A dysprosium substitutional on strontium (DySr) in OSiSr3 (Pnma, #62) (4c site (0.01, 0.25, 0.06)) was studied in r2SCAN+rVV10 with HSE06 band edges (remark: 4f levels left out), where its (+/0) charge transition level above the VBM equals 0.70 eV and its (+/0) charge transition level below the CBM equals 0.01 eV.
Within r2SCAN with HSE06 band edges, a strontium-site vacancy (VSr) in ordered Sr0.8Ca0.2O (I4/m, #87) is found to have a (-/2-) charge transition level above the VBM of 1.29 eV and a (-/2-) charge transition level below the CBM of 3.59 eV.
Within r2SCAN+rVV10 with HSE06 band edges, a manganese substitutional on aluminum (MnAl) in Al2SiTe (I-42d, #122) (remark: further charges may be stable) is found to have a (0/-) charge transition level above the VBM of 0.78 eV and a (0/-) charge transition level below the CBM of 0.80 eV.
A sodium-on-samarium antisite (NaSm) in NaSe2Sm (R-3m, #166) was studied in r2SCAN+rVV10 with HSE06 band edges (remark: further charges may be stable; 4f levels left out), where its (-/2-) charge transition level above the VBM equals 0.63 eV and its (-/2-) charge transition level below the CBM equals 1.91 eV.
Within r2SCAN with HSE06 band edges, a hydrogen interstitial defect (H_i) in Pt3Se8Ta2 (Pbam, #55) is found to have a (+/0) charge transition level above the VBM of 1.13 eV and a (+/0) charge transition level below the CBM of 0.04 eV.
A magnesium-site vacancy (v_Mg) in BiMgO5V (P21/c, #14) was studied in HSE06 (remark: further charges may be stable), where its (3+/2+) charge transition level above the VBM equals 0.64 eV, its (3+/2+) charge transition level below the CBM equals 3.76 eV, its (2+/2-) charge transition level above the VBM equals 1.19 eV and its (2+/2-) charge transition level below the CBM equals 3.20 eV.
Interstitial H in CaGa2O4 (P21/c) was studied in DD-RSH-CAM, where its (+/-) charge transition level above the VBM equals 5.58 eV and its (+/-) charge transition level below the CBM equals 1.23 eV.
Within r2SCAN+rVV10 with HSE06 band edges, a hydrogen interstitial defect (H_i) in S3SnZr (Pnma, #62) is found to have a (+/-) charge transition level above the VBM of 1.23 eV and a (+/-) charge transition level below the CBM of 0.30 eV.
A zinc-site vacancy (VZn) in AgInTe3Zn (Cm, #8) was studied in r2SCAN+rVV10 with HSE06 band edges (remark: further charges may be stable), where its (-/2-) charge transition level above the VBM equals 0.31 eV and its (-/2-) charge transition level below the CBM equals 0.71 eV.
A tellurium-site vacancy (VTe) in Al2Te5 (C2/m, #12) (on the 4i (0.41, 0, 0.12) site) was studied in HSE06, where its (0/2-) charge transition level above the VBM equals 0.99 eV and its (0/2-) charge transition level below the CBM equals 0.44 eV.
A gadolinium substitutional on rubidium (GdRb) in RbTiO(PO4) (RTP) (Pna21, #33) (4a position with (x, y, z) = (0.12, 0.78, 0.25)) was studied in HSE06 (remark: further charges may be stable; 4f levels left out), where its (2+/+) charge transition level above the VBM equals 3.84 eV, its (2+/+) charge transition level below the CBM equals 0.95 eV, its (+/0) charge transition level above the VBM equals 3.93 eV and its (+/0) charge transition level below the CBM equals 0.86 eV.
Within HSE06, a gold-on-potassium antisite (AuK) in AuKSe (Cmcm, #63) is found to have a (0/2-) charge transition level above the VBM of 2.40 eV and a (0/2-) charge transition level below the CBM of 0.34 eV.
Within r2SCAN, a complex of a lithium interstitial defect and a boron substitutional on silicon (Li_i–B_Si) in low quartz (silicon(IV) oxide) is found to have a (+/0) charge transition level above the VBM of 0.14 eV.
Within r2SCAN with HSE06 band edges, a niobium-on-tantalum antisite (NbTa) in Li4Nb3O12Ta (R3, #146) (remark: further charges may be stable) is found to have a (4+/3+) charge transition level above the VBM of 0.76 eV, a (4+/3+) charge transition level below the CBM of 4.28 eV, a (3+/0) charge transition level above the VBM of 0.92 eV and a (3+/0) charge transition level below the CBM of 4.11 eV.
A complex of an oxygen-site vacancy and a titanium substitutional on hafnium (VO–TiHf) in baddeleyite-type hafnium(IV) oxide was studied in r2SCAN, where its (2+/+) charge transition level above the VBM equals 2.55 eV, its (+/0) charge transition level above the VBM equals 3.39 eV, its (0/-) charge transition level above the VBM equals 3.74 eV and its (-/2-) charge transition level above the VBM equals 4.38 eV.
Within r2SCAN with HSE06 band edges, an arsenic substitutional on silicon (AsSi) in BaP10Si7 (P1, #1) (1a position with (x, y, z) = (0.41, 0.3, 0.74)) is found to have a (+/0) charge transition level above the VBM of 1.13 eV and a (+/0) charge transition level below the CBM of 0.25 eV.